Calculated properties

According to transition-state theory on optB88-vdW//r²SCAN+rVV10, the reaction Hf(NEtMe)4 → Hf(NEtMe)3* + NEtMe* (Hf(NEtMe)4 = tetrakis(ethylmethylamido)hafnium) at a full inhibitor layer of acetylacetone (enol) (bound by Hacac → C5H7O2* + ½ H2; 2.7 per nm²) on clean (111) surface of copper (1.48 nm² cell, gas at 10 Pa) (remark: not checked against measurements; from a constrained structure, not a true saddle; the inhibitors move aside, over an unknown barrier; the top may be a constrained point on the way into the layer; with estimated vibrations) has an Arrhenius activation energy referenced to the adsorbed state at 250 °C of 1.00 eV, a log10 of the surface reaction rate constant relative to the adsorbed state, k in s⁻¹, T = 250 °C of 3.5 and a log10 of the reaction probability per surface collision at 250 °C of -3.8. According to transition-state theory on rev-vdW-DF2//r²SCAN+rVV10, the reaction Ru(tmm)(CO)3 → Ru(tmm)(CO)2* + CO (Ru(tmm)(CO)3 = tricarbonyl(trimethylenemethane)ruthenium) at a full inhibitor layer of 3-hexyne (bound by hexyne + H* → C6H11*; 2.5 per nm²), less one molecule per cell, on a-HfO2 with a surface OH coverage of 6.7 per nm² (1.19 nm² cell, gas at 10 Pa) (remark: not checked against measurements; one patch of a glass that a learned potential made; with estimated vibrations) has an Arrhenius activation energy referenced to the adsorbed state at 250 °C of 2.10 eV, a log10 of the surface reaction rate constant relative to the adsorbed state, k in s⁻¹, T = 250 °C of -7.1, a log10 of the reverse rate constant in s⁻¹ at 250 °C of 11.3 and a log10 of the reaction probability per surface collision at 250 °C of -19.1.